Simulation summary

Ga6Y6SeS2 in C2/m by r²SCAN → volume 21.5 Å3/atom
Pt2MnSe6, neutral vacant Pt site (Va_Pt) in a sheet, 27-atom supercell by r²SCAN+rVV10 (remark: doubtful) → CBM depth below vacuum 4.95 eV
PoBiBr in P3m1, freestanding sheet, thickness of 3 layers by HISS+SOC (remark: doubtful: the gap is so narrow that the bands may be crossed or inverted) → computed direct band gap 0.067 eV
RhTa2C in R-3m by r²SCAN → lattice constant a 3.066 Å, unit-cell parameter c 20.36 Å